LiCeClF4 in C2/m | r²SCAN shifted to the HSE06 gap | refractive index nb at 589 nm 1.62 | refractive index n for 589 nm light polarised at 9° to the c axis 1.86 | RI at 589 nm (almost normal to the bc plane) 2.07
HfZr2IrAg2Al3 in Amm2 | r²SCAN | C11 189 GPa | C12 119 GPa | C13 108 GPa | C22 191 GPa | C23 97.6 GPa | C33 196 GPa
Y4MgRh2Cu in P4/mmm | r²SCAN | bare intraband plasma frequency ħω_p 4.50 eV | lowest of the three principal unscreened plasma energies 4.45 eV | lowest plasmon excitation energy 11.71 eV | solar absorptance of an opaque sample 44 % | visible light transmission (VLT) through a 10 nm film 42 % | spectral width of the hyperbolic regime 0.00 eV
Sc2HfRh5B2 in P4/mbm | r²SCAN | CIE 1976 lightness 72 | redness (a*) 3 | CIE 1976 b* coordinate 2 | C* (CIELAB color) 4
Fe2MnAl in P4mm | r²SCAN | average QTAIM atomic volume of Fe 13.6 Å³ | average QTAIM atomic volume of Mn 13.9 Å³ | average QTAIM atomic volume of Al 10.1 Å³
Rb3K4AgCl8 in C2/m | r²SCAN+rVV10 | formation enthalpy -2.0 eV per atom
Y5Pd2Ga in I4/mcm | r²SCAN | formation enthalpy -0.6 eV per atom
K2HfCl2F4 in C2/m | r²SCAN | Eg (r2SCAN, no SOC) 6.29 eV
Bi2MnTiO6 in R3 | HSE | magnitude of the largest Mn magnetic moment within atomic spheres 4.15 μB
La2Ni3AuGe4 in P-4m2 | r²SCAN | dNN(Ni–Ge) 2.39 angstrom | dNN(Au–Ge) 2.56 angstrom | dNN(La–Ge) 3.21 angstrom
NbGa2Al in I-4m2 | r²SCAN | Fermi-level density of states 0.12 per eV per atom
Cu3Au-type Mn3Rh | r²SCAN | Mn 3d contribution to N(EF) in states per eV per Mn atom 0.31 | Rh 4d contribution to N(EF) in states per eV per Rh atom 0.18
C12H22Si2 in P2_1/c | r²SCAN+rVV10 | band gap pressure coefficient -89.2 meV/GPa | calculated band gap volume deformation potential 0.80 eV | calculated direct-gap volume deformation potential aV 0.56 eV | bulk modulus 9.0 GPa
potassium metaplumbate in P6_3/mcm | r²SCAN | Eg (r2SCAN, no SOC) 1.69 eV
Ca2Ir3O9 in Im-3 | r²SCAN | density of states at the Fermi level with spin-orbit coupling 0.51 per eV per atom | spin-orbit-corrected cohesive energy E_coh 5.07 eV per atom
CoCuZnGa in P4mm | r²SCAN | magnitude of the Cu quadrupole coupling constant 13.0 MHz | highest Cu NQR frequency 6.64 MHz | EFG Vzz (Zn) 1.12 ×10²¹ V/m² | EFG asymmetry (Zn) 0.65 | magnitude of the Zn quadrupole coupling constant 3.30 MHz | highest Zn NQR frequency 0.925 MHz
Ta4Rh5Ir4 in I4/m | r²SCAN | Ta 5d PDOS per atom integrated over occupied states 3.8 | occupied Ta 5d band center relative to the Fermi level -3.53 eV | Rh 4d PDOS per atom integrated over occupied states 8.2 | occupied Rh 4d band center relative to the Fermi level -3.29 eV | Ir 5d PDOS per atom integrated over occupied states 7.9 | occupied Ir 5d band center relative to the Fermi level -3.35 eV
Ce2Ni5B4 in C2/m | r²SCAN | formation enthalpy -0.5 eV per atom
ErV6Sn6 in P6/mmm | r²SCAN | Er 5d PDOS per atom integrated over occupied states 2.5 | occupied Er 5d band center relative to the Fermi level -2.36 eV | V 3d PDOS per atom integrated over occupied states 4.0 | occupied V 3d band center relative to the Fermi level -1.42 eV | Sn 5s PDOS per atom integrated over occupied states 1.4 | occupied Sn 5s band center relative to the Fermi level -7.68 eV
ZnIn2SnSb4 in I-42m | r²SCAN+rVV10 | magnitude of the Sb quadrupole coupling constant 244 MHz | highest Sb NQR frequency 69.8 MHz
TaGeSi in P4/nmm | r²SCAN | cell volume per atom 16 Å³/atom
Ti3BiTe in P21/m | r²SCAN | Ti 3d contribution to N(EF) in states per eV per Ti atom 0.83 | Bi 6s contribution to N(EF) in states per eV per Bi atom 0.008 | Bi 6p contribution to N(EF) in states per eV per Bi atom 0.12 | Te 5s contribution to N(EF) in states per eV per Te atom 0.009 | Te 5p contribution to N(EF) in states per eV per Te atom 0.088
Cu3ZnGe in R-3m | r²SCAN | Ge 4p PDOS per atom integrated over occupied states 3.2 | occupied Ge 4p band center relative to the Fermi level -3.77 eV
C10H13NO in P1 | r²SCAN+SOC | spin-splitting energy ΔE (VB) 0.00 meV | spin-orbit-induced spin splitting in the conduction band 0.00 meV